ωB97X-D3(BJ) predicts that the first-order saddle point on the gas-phase protolysis pathway from MoO₂Br₂ + H₂O₂ to MoO₂(OOH)Br + HBr (reaction path with spin multiplicity 1) has a magnitude of the imaginary frequency of 688 cm-1 and a total Hirshfeld charge on the first reactant's atoms of -0.07 e.
r2SCAN+rVV10 predicts that the etch step (*Si)SiI3 + HF(g) + H2O(g) → *SiH + H2O(g) + SiI3F(g) (HF breaking the last Si-Si back bond, with H2O as the proton's relay) on (111) surface of silicon with every outermost atom terminated by a single hydrogen atom (1.15 nm² supercell) (remark: its k-points omit Γ, so the gap may be too wide) has a highest occupied level of the slab (before the step, relative to vacuum) of -5.29 eV, a lowest unoccupied level of the slab (before the step, relative to vacuum) of -3.86 eV, a highest occupied level of the slab (after the step, with any gaseous product gone, relative to vacuum) of -5.05 eV and a lowest unoccupied level of the slab (after the step, with any gaseous product gone, relative to vacuum) of -3.62 eV.
ωB97M-V/SMD//B3LYP-D4 with 12 explicit outer waters gives the neutral complex [Hf(NCS)(OH)₃(H₂O)₂] in water (octahedral, singlet, ligand bound by 1 N; ligand, in any protonation state: thiocyanate) a total intrinsic atomic orbital charge on the outer waters of 0.02 e.
HSE06 (relaxed in HSE06) predicts that one added water molecule (whole or as two hydroxyls) in amorphous In-Ga-Zn oxide (In:Ga:Zn = 3:1:2) (mean over sites beside voids, Fermi level at the conduction band minimum, against water vapour) (remark: a learned potential made the glass; not checked against measurements, and a related check on crystals missed; without dispersion) has a formation energy (charge 0, as two hydroxyls) of -0.95 eV and a formation energy (charge 0, as a whole molecule) of -0.29 eV.
HSE06 ΔSCF on r2SCAN+rVV10 geometries gives a surface O atom (bonded to Si, and to Si of the adsorbate; 0.3 Å below the adsorbate-free surface's top heavy atom; one of 2 alike) beside the adsorbed product of the step O-H* + O-SiHCl2* → (O)2SiHCl* + HCl (earlier: SiHCl3 binds at O-H and loses Cl as HCl) on amorphous SiO₂ surface with OH at an areal density of 4.1 nm⁻² (surface coverage 0.69 nm⁻²) (remark: its lab check passed, but had no case like this; one small patch, and a learned potential made the glass; the surface is metastable, as it has a lower form; the product may have lower forms) a core-level O 1s binding energy (from the vacuum level of the adsorbate-free surface, calibrated to one measured line) of 538.38 eV and a core-level O 1s binding-energy shift (relative to the substrate's own line) of 0.21 eV.
rev-vdW-DF2 gives the Sc(C₂H₅)I₂* + H* → ScI₂* + C₂H₆* step on the (111) surface of Al₃Sc with mixed Al/Sc termination (remark: this method puts whole depositions too far uphill) a reaction energy (each species adsorbed separately) of 0.09 eV.
HSE06 hybrid DFT gives near-interface O vacancy in SiO₂/Si(110) (5.5 Å into a-SiO₂ from interface 2, 2 Si neighbors, E_F = E_VBM(Si), O₂ molecule reference) (remark: one site in one model; not checked against measurements) a formation energy (charge +1) of 7.47 eV and a formation energy (charge 0) of 6.03 eV.
optB88-vdW gives H₂S on the bare (001) surface of TiSi₂ in the C54 structure (coverage 0.64 per nm², reacted: split into SH (on Si and Ti) and H (on Si and Ti), 1 S-H bond opened) (remark: not checked against measurements; the thin slab distorts; the surface is metastable, as it has a lower form; other products may be lower) a reactive adsorption energy from the gas (negative if exothermic) of -1.76 eV.
PBE0-D3(BJ)/SMD//B3LYP-D4 gives the aqueous reaction H2O + GeCl2(OH)(OGeH3) → GeH3(OH) + GeCl2(OH)2 (undissociated molecules at 1 mol/L in pure water, no explicit solvent) (remark: checked against only a few measurements) a Gibbs energy of reaction at 25 °C of -1.0 kJ/mol.
LC-ωPBE-D3(BJ)/SMD//B3LYP-D4 gives the aqueous cleavage of the Ge-O bond of GeF3-OSiH3 (a cluster model of SiGe's oxide) by H2O2 (keeping its O-O bond) (3 additional explicit water molecules, 1 M etchant, associative mechanism) (remark: this method missed its lab check) a Gibbs energy of the product complex relative to the separated reactants (25 °C) of 6.1 kJ/mol.
r2SCAN meta-GGA predicts that a Cu-for-C substitution (Cu_C) in 3C-SiC in F4̄3m, cubic (charge state +3, Cu relaxed off-center, resembling an interstitial–vacancy pair) has a distance from Cu to C (the 3 nearest C among the neighbors of Cu and of its starting site) of 2.14 Å, a stretching force constant between Cu and C (the 3 nearest C among the neighbors of Cu and of its starting site) of 3.7 eV/Å², a distance from Cu to Si (the 3 nearest Si among the neighbors of Cu and of its starting site) of 2.19 Å, a stretching force constant between Cu and Si (the 3 nearest Si among the neighbors of Cu and of its starting site) of 8.6 eV/Å², a distance from Cu to Si (the 4th nearest Si among the neighbors of Cu and of its starting site) of 3.42 Å and a stretching force constant between Cu and Si (the 4th nearest Si among the neighbors of Cu and of its starting site) of -0.6 eV/Å².
r2SCAN+rVV10 gives CO(ads) on clean Mo(110) (molecular adsorption, coverage 0.89 nm⁻²) a deformation energy of the surface of 0.18 eV, a deformation energy of the adsorbate of 0.88 eV, an interaction energy of the deformed adsorbate and surface of -3.25 eV, a nonlocal dispersion term of the adsorption energy of -0.19 eV, a zero-point energy change on adsorption of 0.05 eV and a highest harmonic wavenumber of the adsorbate of 1379 cm-1.
r2SCAN+rVV10 predicts that the reaction N (adatom) + Ge (top layer) → N (top layer) + Ge (adatom) (incorporation of an adatom) on unpassivated, adsorbate-free Ge(001) surface, 2×1 (surface cell area 2.56 nm²) has a mean length of the N atom's bonds to the host (as an adatom) of 1.77 Å.
r2SCAN with HSE06 band edges gives a N-for-F substitution (N_F) in trigonal YOF (at the chemical-potential limit giving the lowest formation energy, Δμ(N) = -1.03 eV, Δμ(F) = -5.22 eV (elemental references)) (remark: an unsure finite-size correction; not checked against measurements) a formation energy with Fermi level at valence band top (charge +4) of -3.10 eV.
harmonic transition-state theory on rev-vdW-DF2 gives cyclo[CH(O)CHCHCHCHCH]* + * → cyclo[CCHCH(O)CHCHCH]* + H* over Rh(211) (remark: this method missed its lab check on barriers) a log10 of the forward rate constant in s⁻¹ (200 °C) of 5.4, a log10 of the forward rate constant in s⁻¹ (300 °C) of 6.8, a log10 of the forward rate constant in s⁻¹ (400 °C) of 7.7 and a log10 of the backward rate constant in s⁻¹ (300 °C, per site at unit coverages) of 7.8.
r2SCAN+rVV10//rev-vdW-DF2 predicts that CH₃F(a) → CH₃(a) + F(a) on the Ru(0001) facet (remark: the same calculation in rev-vdW-DF2 missed its lab check) has an activation barrier from the adsorbed reactant of 1.38 eV and an energy of the transition state relative to the gas-phase reactant of 0.96 eV.
r2SCAN meta-GGA predicts that ZnO (P63mc) with Mg on 2.78% of the Zn sites (1.2×10²¹ cm⁻³) (periodic array of neutral dopants, at the undoped r2SCAN lattice, no spin-orbit coupling) (remark: not checked against measurements) has a band velocity relative to the undoped band's (corrected for the array's band folding, conduction band, at the level that one electron per dopant would reach) of 1, a spectral weight kept by the unfolded band (conduction band, at the level that one electron per dopant would reach) of 99 %, a share of the band on Mg (conduction band, at the level that one electron per dopant would reach) of 0.3 % and a share of the band on the replaced atom before doping (conduction band, at the level that one electron per dopant would reach) of 1.2 %.
ωB97X-D3(BJ) predicts that gaseous SiBr(NMe2) (name: bromo(dimethylamido)silicon) has a Si-Br distance of 2.274 Å, a Si-N distance of 1.703 Å and a Br-Si-N angle of 102 degrees.
transition-state theory on optB88-vdW//r2SCAN+rVV10 (no better than guessing on published processes) predicts that the initial uptake of bis(ethylcyclopentadienyl)ruthenium after the inhibitor 3-hexyne (100 Pa; a layer with a one-molecule gap in each cell wherever it stays) on bare Ru(0001) vs. a-Al₂O₃ (7.2 OH/nm²) (gas-phase precursor at a pressure of 10 Pa) (remark: r2SCAN+rVV10 missed its lab check on sticking probabilities; first steps on ideal surfaces, not a film's selectivity; one patch of a glass that a learned potential made; the limits are for a further step that takes 1 s or no time; the slab has a lower form; this approach missed its lab check on selectivity; uptake on Ru(0001) is rough) has a lower limit of log10 of the uptake rate on Ru(0001) over that on Al2O3 (150 °C) of -5.5 and a upper limit of log10 of the uptake rate on Ru(0001) over that on Al2O3 (150 °C) of 8.6.
r2SCAN meta-GGA predicts that Cu on Ni's site in NiSi in Pnma (remark: not checked against measurements) has a formation energy relative to that of Cu's most stable site (extreme Ni-rich limit, where a native defect costs no energy) of 1.64 eV, a formation energy relative to that of Cu's most stable site (extreme Si-rich limit, where a native defect costs no energy) of 0.00 eV and a formation energy relative to that of Cu's most stable site (chemical potentials midway between their two extremes) of 0.00 eV.
r2SCAN ΔSCF on r2SCAN+rVV10 geometries gives a C atom (bonded to H, 2 C and Sc; C-C 1.41 Å, C-Sc 2.67 Å; one of 6 alike) of gaseous tris(methylcyclopentadienyl)scandium (Sc(MeCp)3) (molecule in isolation) (remark: its lab check passed, but lacked some of these elements) a core-level C 1s binding energy (from the vacuum level, calibrated to one measured line) of 289.20 eV, a core-level C 1s binding-energy shift (relative to C bonded to 4 H in gaseous CH4) of -1.64 eV, an initial-state part of the C 1s shift (relative to C bonded to 4 H in gaseous CH4) of 0.27 eV and a final-state (screening) part of the C 1s shift (relative to C bonded to 4 H in gaseous CH4) of -1.91 eV.
r2SCAN+rVV10 predicts that the reaction Al-O + H2O → Al-OH + H-O of one molecule with one Al-O bond in Al₂O₃ in non-crystalline form (for cleavage of one 1.72 Å bond selected for a low transition-state energy, where the attacked Al has 4 O neighbors and the departing O has 3 Al neighbors, with angles of 127° and 148° to the bond at that O) (remark: barely checked against measurements; a learned potential made the glass; other bonds change too; probably about 0.2 eV too low, to judge by coupled cluster on molecules; the search is unsure in glasses with a metal; the attacked bond doesn't fully break; includes a lasting rearrangement of the glass; a higher saddle may lie on the way) has a transition-state energy (relative to the free gas and the empty glass) of -0.42 eV.
ωB97M-V/SMD//B3LYP-D4 gives the transition state in the aqueous oxidation of the Ge-H bond of Ge(SiH3)(OH)2-H (a cluster model of SiGe) by H2O2 (3 further explicit waters, etchant at 1 mol/L, one-step oxidation; at this point: Ge-O forms, H-O forms, Ge-H breaks, O-O breaks and 4 H transfers) (remark: probably too high, as this functional overestimates saddles with a long O-O bond) a Ge-H Wiberg bond order (bond to the leaving group) of 0.56, an intrinsic atomic orbital charge on the central Ge of 1.03 e, an intrinsic atomic orbital charge on the leaving H of 0.02 e and a Ge-O Wiberg bond order (forming bond) of 0.11.
PBE0-D3(BJ)//ωB97X-D3(BJ) predicts that the gas-phase dissociative ionization e⁻ + Rh(allyl)(CO)2 → Rh(CO)2⁺ + allyl + 2 e⁻ (remark: not checked against measurements; a ground state's spin is unsure) has a thermochemical threshold energy at 0 K of 11.03 eV.
r2SCAN+rVV10 gives w-AlN with 12.5% of the cation sites occupied by Mg and 12.5% by Hf (dopants in every other c-plane only) (fully relaxed Al₃₆Mg₆Hf₆N₄₈ supercell, single-domain) (remark: not checked against measurements) a piezoelectric constant e33 of 1.76 C/m², a piezoelectric constant e31 of -0.60 C/m², a piezoelectric constant e15 of -0.35 C/m² and a piezoelectric constant e31,f of a clamped film of -1.32 C/m².
PBEsol ΔSCF on r2SCAN geometries predicts that interstitial In in zinc-blende InP in F-43m (charge +1, atom: In with 4 P at 2.53 to 2.69 Å and 1 In at 3.09 Å, bonded to the defect's own In) (remark: such values missed their lab check, which had only other elements; one k-point can split like atoms by about 0.3 eV) has a core-level In 3d binding-energy shift (relative to the perfect crystal) of 0.35 eV.
r2SCAN meta-GGA gives an In atom (bonded to 5 O; 3.95 Å from the defect) at an O vacancy holding one H (charge +1; as H on metal; the missing O was bonded to 1 In, 2 Ga and 1 Zn; nearest metals Ga at 1.8 Å, In at 2.0 Å, Ga at 2.5 Å, Zn at 2.6 Å and Ga at 3.7 Å) in amorphous In-Ga-Zn oxide (In:Ga:Zn = 1:2:1) (remark: such values missed their lab check, which had only other elements; a learned potential made the glass) a quadrupole coupling C_Q of ¹¹⁵In of 290 MHz and a field-gradient asymmetry η of 0.32.
HSE06 on r2SCAN geometries gives an O atom (bonded to 1 Ga and 3 Zn; 3.00 Å from the defect) at an O vacancy (charge 0; the missing O was bonded to 1 In, 1 Ga and 1 Zn; nearest metals Ga at 1.5 Å, Zn at 1.7 Å, In at 2.1 Å, Ga at 2.8 Å and Ga at 3.3 Å) in amorphous InGaZnO4 of low density (5.53 g/cm³) (remark: such values missed their lab check; a learned potential made the glass) a quadrupole coupling C_Q of ¹⁷O of -2.31 MHz.
scalar-relativistic LDA predicts that an isolated neutral Ge–Ir atom pair (lowest state found, E(AB) − E(A) − E(B)) (remark: not checked against measurements) has an interaction energy (0.8 Å apart) of 489.4 eV and an interaction energy (0.9 Å apart) of 296.6 eV.
HSE06 ΔSCF on r2SCAN+rVV10 geometries predicts that a Cl atom (in BCl2; bonded to B, and to Al of the surface) of reacted BCl3 (split into BCl2 (on Al and N) and Cl (on Al)) on pristine AlN (101̄0) facet (surface coverage 1.08 nm⁻²) (remark: its lab check passed, but had no case like this; other products may be lower) has a core-level Cl 2p3/2 binding energy (from the vacuum level of the adsorbate-free surface, calibrated to one measured line) of 206.24 eV.
one-shot HSE06 on r2SCAN+rVV10 orbitals and geometries predicts that an isolated slab with 5 metal-atom layers built from bulk non-polar Pbcn HfO₂ in the (111) orientation (indices for (a, b, c) = (4.9, 5.7, 5.2) Å, 4 H₂O(ads) per 48 Å² on each side) (remark: not checked against measurements; some molecules are loosely bound and turn easily; sensitive to the arrangement of H) has a change in ionisation energy from the bare film (from the bulk band edge, mean of both faces) of -0.77 eV.
ωB97M-V/C-PCM//B3LYP-D4 gives the Si–O bond-breaking reaction in aqueous OH⁻ etching of SiGe oxide, modeled by the Si(OH)₃-OGe(OH)₃ cluster (3 additional explicit water molecules, 1 M etchant, associative mechanism) (remark: this method missed its lab check) a Gibbs energy barrier at 25 °C (largest rise from the reactants or any minimum reached first) of 50.8 kJ/mol and a log10 of the Eyring rate per bond in s⁻¹ (25 °C, 1 mol/L of etchant) of 3.9.